Compound	System	Method	Remark	Result
thermal TiSi2 ALD (first pulse: TiI4, second pulse: SiH4, substrate: Si-terminated TiSi2(111), Strukturbericht C54)	doses: 10 Pa for 2 s then 100 Pa for 10 s, with 5 s purges	a mean-field microkinetic model on optB88-vdW//rev-vdW-DF2 (worse than guessing on published processes)	this model missed its lab check; some by-products' volatility is assumed; saturation is unsure, as dense layers rebuild the surface; no growth of TiSi2; that may be false, as this functional puts deposition too far uphill; not yet steady	net Si growth per cycle (100 °C) 0.00 atoms/nm²; net Ti growth per cycle (100 °C) 0.00 atoms/nm²
thermal AB-cycle ALD of TaSi$_2$ (A = TaCl$_5$, B = SiH$_2$I$_2$) on Si-terminated TaSi$_2$(10$\bar{1}$2)	doses: 10 Pa for 2 s then 100 Pa for 10 s, with 5 s purges	a mean-field microkinetic model on RPBE//rev-vdW-DF2 (worse than guessing on published processes)	this model missed its lab check; some by-products' volatility is assumed; no growth of TaSi2; that may be false, as this functional puts deposition too far uphill	net Si growth per cycle (100 °C) 0.00 atoms/nm²; net Ta growth per cycle (100 °C) 0.00 atoms/nm²; net Si growth per cycle (200 °C) 0.00 atoms/nm²; net Ta growth per cycle (200 °C) 0.00 atoms/nm²; net Si growth per cycle (300 °C) 0.00 atoms/nm²; net Ta growth per cycle (300 °C) 0.00 atoms/nm²
thermal ALD cycle W(CO)$_6$ → purge → Si$_3$H$_8$ → purge for WSi$_2$ on Si-terminated WSi$_2$(112) of the tetragonal phase	doses: 10 Pa for 2 s then 100 Pa for 10 s, with 5 s purges	a mean-field microkinetic model on r²SCAN+rVV10//rev-vdW-DF2 (worse than guessing on published processes)	this model missed its lab check; growth from the precursor alone may be false; the model has no sink for the precursor's carbon, so any that stays limits growth; saturation is unsure, as dense layers rebuild the surface; unlimited, CVD-like growth from an endless supply of gas, with solid WC favoured	net Si growth per cycle (400 °C) 35 atoms/nm²; net W growth per cycle (400 °C) 17 atoms/nm²